r²SCAN+rVV10 gives a single Mo adatom on Ir(111) with both in-plane lattice constants reduced by 3% a minimum adatom–Ir distance in the ground-state adsorption geometry of 2.35 Å, a vertical distance above the outermost atom of the clean surface, at the minimum-energy site of 1.86 Å, a Bader charge at the preferred adsorption site of 0.83 e, an abs(μ_spin) on the adatom (Hirshfeld, lowest site) of 0.00 μB and an E_hcp − E_fcc of -0.100 eV.